DFT results

Compound; Space group; Functional; Remark; Highest optical phonon frequency at Γ [cm^-1]
TiRu₈; I4/mmm; PET-MAD-S 1.6 (machine-learned potential); without LO-TO splitting; 246